First-principles data

Q: What does DFT-r2SCAN give for FeCo6Ga3 (space group P21/m)?
A: The cell volume per atom is 11.6 Å³/atom.

Task: estimate the DFT-r2SCAN result for ternary skutterudite Sn3Co2Se3.
Answer: ΔE_f -0.35 eV per atom